DFT results

Pt4 S3 Se5 (space group Cm), two-dimensional structure, 2L by HSE06+D3 => calculated smallest direct gap 1.570 eV